Simulation summary

Crystal  Symmetry  Functional  Unscreened free-carrier plasma energy ħω_p [eV]  Position of the lowest plasmon resonance [eV]  Solar absorptivity of the opaque material [%]  Luminous transmittance of a 10 nm thick film [%]  Average imaginary part of the interband relative permittivity (800–2500 nm)
Sc2Rh2O7  Fd-3m  r²SCAN  1.51  11.35  77  83  4.6